DFT results

ScSi/AlN (0001) interface by r2SCAN with HSE06 band edges (remark: this method failed its lab check) -> barrier height Φ_Bn 2.18 eV, barrier height Φ_Bp 3.43 eV
WIr/GaN (000-1) interface by DFT (r2SCAN) -> interface energy E_int 2.56 J/m²
MgF2 (100)/Gd2O3 (110) interface by r2SCAN+rVV10 -> work of separation W_sep 1.12 J/m², minimum interfacial distance 1.91 angstrom, potential step due to the interface dipole 1.98 eV
Na/CdTe (110) interface by r2SCAN with HSE06 band edges (remark: this method failed a lab check: a barrier's change between two contacts on one III–V crystal; this method failed a lab check: a barrier's change between two nitrides or other such compounds on Si or Ge) -> barrier height Φ_Bn -0.57 eV, barrier height Φ_Bp 1.82 eV
Yb (110)/ZnGeP2 (110) interface by r2SCAN+rVV10 (remark: this method failed a lab check: work of separation) -> work of separation W_sep 2.56 J/m²
film of ZrMo2 (100) on CaI2 (0001) by r2SCAN+rVV10 with HSE06 band edges (remark: this method failed a lab check: a barrier's change between two metals on one substrate) -> barrier height Φ_Bn 0.67 eV, barrier height Φ_Bp 3.61 eV
Zr3Si2 on Si(001), with segregated Bi by r2SCAN with HSE06 band edges (remark: this method failed its lab check) -> barrier height Φ_Bn 0.30 eV, barrier height Φ_Bp 0.82 eV
amorphous Y0.6Zn0.4O1.3 on InAs by dielectric-dependent PBE0 (remark: a learned potential made the glass; this method failed its lab check) -> computed energy gap of the insulator 4.768 eV